We ran PBEsol+D3 on AlInBP<sub>3</sub> (Cm) (uniaxial strain ∥ [010]: +2.4%) and found that its E(ε) − E(0) is 4.426 meV per atom and its tension-positive uniaxial stress is 3.132 GPa. We ran r2SCAN meta-GGA on AgPS (Pnma) (-1.2% isotropic strain within the (001) plane) and found that its E(ε) − E(0) is 1.600 meV per atom and its mean in-plane stress σ<sub>∥</sub> (positive = tensile) is -1.058 GPa. When Sn<sub>2</sub>Pd (Fm-3m) (uniaxial strain ∥ [001]: -3%) is calculated with DFT (PBEsol) (remark: doubtful), the E(ε) − E(0) is 3.188 meV per atom. When Ca2SSe (R-3m) (+1.5% biaxial strain in the (0001) plane, other dimensions held) is calculated with WC, the E(ε) − E(0) is 3.831 meV per atom and the mean in-plane stress σ<sub>∥</sub> (positive = tensile) is 1.883 GPa. We ran PBEsol+D3(BJ) on LiNbO3-type ZnSnO3 (R3c) (+2.25% uniaxial strain along [0001], other dimensions held) and found that its E(ε) − E(0) is 4.069 meV per atom and its tension-positive uniaxial stress is 5.573 GPa. We ran MACE-MPA-0 (machine-learned potential) on alpha-tin(II) sulfide (Pnma) (-3.6% isotropic strain within the (010) plane) and found that its E(ε) − E(0) is 7.577 meV per atom and its mean in-plane stress σ<sub>∥</sub> (positive = tensile) is -1.447 GPa. We ran DFT (PBEsol) on SiGeN2O (P1) (+0.75% biaxial strain in the (001) plane) and found that its E(ε) − E(0) is 0.958 meV per atom and its mean in-plane stress σ<sub>∥</sub> (positive = tensile) is 1.694 GPa. When BiSBr (bismuth sulfide bromide) (P2<sub>1</sub>/m) (+1.6% biaxial strain in (100), no Poisson relaxation) is calculated with MACE-MPA-0+D3(BJ) (machine-learned potential), the E(ε) − E(0) is 3.026 meV per atom and the mean in-plane stress σ<sub>∥</sub> (positive = tensile) is 0.961 GPa. When CdTe (cadmium telluride) (uniaxial strain ∥ [110]: +4.5%) is calculated with Stillinger-Weber (force field), the E(ε) − E(0) is 10.92 meV per atom and the tension-positive uniaxial stress is 2.278 GPa. When Al<sub>2</sub>InP<sub>2</sub>As (I-4m2) (-1.5% isotropic strain within the (110) plane) is calculated with SG4, the E(ε) − E(0) is 3.440 meV per atom and the mean in-plane stress σ<sub>∥</sub> (positive = tensile) is -1.635 GPa. When SiGe (P-3m1) (-0.75% biaxial strain in the (0001) plane) is calculated with Tersoff (force field), the E(ε) − E(0) is 1.513 meV per atom and the mean in-plane stress σ<sub>∥</sub> (positive = tensile) is -1.535 GPa. When IrKS<sub>2</sub> (R3m) (uniaxial strain ∥ [0001]: -1.5%) is calculated with r2SCAN meta-GGA, the E(ε) − E(0) is 1.284 meV per atom and the tension-positive uniaxial stress is -1.366 GPa. We ran optB88-vdW on tetragonal rutile stannic oxide (uniaxial strain ∥ [100]: -1.2%) and found that its E(ε) − E(0) is 0.621 meV per atom and its tension-positive uniaxial stress is -1.284 GPa. When ordered Hf<sub>0.5</sub>Zr<sub>0.5</sub>O<sub>2</sub> (Pmn2<sub>1</sub>) (+3% strain along the [100] axis, no transverse cell relaxation) is calculated with PET-OMAD-S (machine-learned potential), the E(ε) − E(0) is 8.373 meV per atom and the tension-positive uniaxial stress is 8.747 GPa. We ran vdW-DF-C09 on ScHgRbF<sub>6</sub> (P312) (uniaxial strain ∥ [11-20]: -1.2%) and found that its E(ε) − E(0) is 0.190 meV per atom and its tension-positive uniaxial stress is -0.292 GPa. When GaCu<sub>2</sub>BS<sub>4</sub> (I-4) (uniaxial strain ∥ [100]: +3%) is calculated with r2SCAN+SOC, the E(ε) − E(0) is 4.104 meV per atom and the tension-positive uniaxial stress is 2.743 GPa.